FeCrSc2C4 (P-6m2) by r2SCAN meta-GGA → E_form -0.32 eV/atom
CuAgSb2Te2S2 (Pmn21) by vdW-DF3-opt2 → volumetric mass density 5.76 g cm⁻³, energy above the lowest-energy combination of other phases 62 meV atom⁻¹
Sc2CHF (P3m1) by r²SCAN+D4 → cell volume per atom 11.4 Å^3/atom
CdSrCs2I6 (10-11) surface (R3) by r²SCAN+rVV10 → γ_surf 0.18 J/m^2
La4CuP4O (Cm) by r²SCAN+rVV10 → cell volume per atom 23.3 Å^3/atom
VRuAl2O6 (C2) by r²SCAN+U → maximum magnetic moment on an individual atom 1.41 μ_B, magnetisation μ_0M 0.13 T, spin polarization ratio at the Fermi energy (absolute value) 100 %, FM stabilisation energy against the most favourable competing order 18 meV per magnetic atom
Zr7Mn2Ru2AlO2 (Imm2), (101) surface by r2SCAN meta-GGA → γ_surf 1.95 J/m^2
Cu5Cr2TiO8 (C2/m) by r²SCAN+U (remark: the magnetic order is undecided) → maximum magnetic moment on an individual atom 2.38 μ_B, magnetisation μ_0M 0.00 T, FM stabilisation energy against the most favourable competing order -33 meV per magnetic atom
CoFeP (101) surface (Pnma) by r2SCAN meta-GGA → γ_surf 1.87 J/m^2
GaInSbSe (P-3m1) by r²SCAN+rVV10 → volumetric mass density 5.46 g cm⁻³, energy above the lowest-energy combination of other phases 47 meV atom⁻¹, energy of cohesion 3.19 eV/atom, DOS at the Fermi level 0.01 per eV per atom
BiYO (P2/m) by r²SCAN+rVV10 → calculated VBM–CBM gap 0.00 eV
NiCu3O6 (C2/m) by r²SCAN+U → E_form -0.70 eV/atom
Al2Be3C3 (R3m) by diffusion Monte Carlo on cohesion (with LDA's fixed nodes, against r²SCAN) → cohesive energy correction ΔE_coh from diffusion quantum Monte Carlo -0.17 eV/atom
Sc2SiTe5 (P-31m) by r²SCAN+rVV10 → total magnetic moment per atom 0.00 μ_B/atom
Cr2VO5 (C2/c) by r²SCAN+U → cell volume per atom 10.0 Å^3/atom
Sc4C3 (R-3m) by HSE06 hybrid DFT → calculated VBM–CBM gap 0.27 eV
anti-Ruddlesden–Popper Ba4As2O (103) surface by r²SCAN+rVV10 (remark: perhaps lowered by a distortion) → γ_surf 0.62 J/m^2
CuAsTe (Pnma) by HSE06 hybrid DFT → total magnetic moment per atom 0.00 μ_B/atom
BeIn2Si5S12 (P1) by r2SCAN meta-GGA → total magnetic moment per atom 0.00 μ_B/atom
CrWN2 (Cmcm) by HSE06 hybrid DFT → calculated smallest direct band-gap energy E_g,dir 0.34 eV
PbAl2O4 (lead aluminate) (Ama2), (100) surface plane by r2SCAN meta-GGA → ionisation energy 6.42 eV
chalcopyrite copper aluminium diselenide by AFQMC on cohesion (with the RPA's size correction) → AFQMC cohesive energy 3.93 eV/atom, correlation share of E_coh 41 %
Sn3CuAs5 (C2/c) by r²SCAN+rVV10 → E_form -0.03 eV/atom
AlSc2FeO6 (P-6m2) by r²SCAN+U → bulk modulus 202 GPa